Computed values

Formula  Space group  Case  Method  Remark  Result  lab value
HgBa₂MnO₄  P4/mmm  -  GGA-PBEsol  -  calculated band gap 0.00 eV  -
SrCaVO₄  I4mm  sheared by +4.5% between the [001] and [110] axes  GGA-PBE  -  density of states within about 0.2 eV of the Fermi level 0.318 states/eV per atom; spin polarisation near the Fermi level 82.89 %; largest spin moment on one atom 0.620 μB; energy relative to the unstrained cell 5.577 meV/atom; shear stress 3.139 GPa  -
CuSbS₂  R3m  -  rVV10  -  density of states within about 0.2 eV of the Fermi level 0.562 states/eV per atom; mean Fermi velocity 4.554 10⁵ m/s  -
SnGe  P2/c  -  PET-MAD-S 1.6 (machine-learned potential)  -  volume 23.3 Å³ per atom  -
HgZn3S4  P3m1  -  Stillinger-Weber (force field)  without LO-TO splitting  highest zone-center phonon frequency 460 cm⁻¹  -
Pb3Zr2TiO9  Amm2  -3% biaxial strain in the (100) plane  GGA-PBE  doubtful  mean electron effective mass 0.35 electron masses  -
PbHgSeTe  P4/mmm  at p = 4 GPa  SCAN  -  density of states within about 0.2 eV of the Fermi level 0.244 states/eV per atom; mean Fermi velocity 7.778 10⁵ m/s  -
wurtzite ZnTe  -  (0001) plane strained biaxially by +1.5%  GGA-PBEsol  doubtful  mean electronic relative permittivity 8.869; long-wavelength refractive index (mean over directions) 2.978  unstrained ZnTe (F-43m): refractive index = 3.1 (300 K, near band gap, long-wavelength side); unstrained ZnTe (sphalerite, F-43m): electronic permittivity = 7.28
TaW2MoTe8  Pmm2  -  rev-vdW-DF2  -  volume 25.7 Å³ per atom  -
ReLi₂Cl₆  R-3  -  rVV10  not the ground state  elastic constant C33 55.29 GPa; elastic constant C44 11.58 GPa; largest spin moment on one atom 1.772 μB; Poisson's ratio (Hill average) 0.300  -
Fe2Co3PdNi2  Pmm2  +1.2% shear strain between [001] and [010]  GGA-PBE  -  density of states within about 0.2 eV of the Fermi level 0.779 states/eV per atom; spin polarisation near the Fermi level -59.20 %; largest spin moment on one atom 2.839 μB; energy relative to the unstrained cell 0.681 meV/atom; shear stress 1.552 GPa  -
Fe₃Ni₂  C2/m  -2.25% uniaxial strain parallel to [001]  GGA-PBEsol  doubtful  energy relative to the unstrained cell 6.618 meV/atom  -
SnSSe  -  sheet  PET-MAD-S 1.6+D3(BJ) (machine-learned potential)  -  lowest optical phonon at the zone centre (negative if imaginary) 133.6 cm⁻¹  -
Ga₃AlP₃As  Amm2  -1.2% uniaxial strain parallel to [100]  GGA-PBE  -  lattice constant a 3.888 Å; lattice constant b 7.872 Å; lattice constant c 11.18 Å; density 3.922 g/cm³; mean distance to the nearest neighbour 2.389 Å; shortest distance from P to its first shell of neighbours 2.374 Å  -
Ga₅AsSb₄  Imm2  -  GGA-PBE  -  formation energy -0.19 eV per atom  -
Ba₃ZrTi₂O₉  Pmm2  -  GGA-PBE  -  mean electron effective mass 0.70 electron masses  -